| Formula | Symmetry | Theory | Remark | E_mix (ref. CsVOCl4 and CsVOBr4, both C2) [meV atom⁻¹] |
|---|---|---|---|---|
| CsVOBr2Cl2 | C2, #5 | PBEsol | doubtful: the cell and its end members may not have kept one structure | 0.263 |